DFT results

With DFT (r2SCAN), we obtain for the 193Ir Mössbauer spectrum of Ni3Ir3Ga2 (space group Pmmm) an average isomer shift relative to Ir metal of -0.52 mm/s.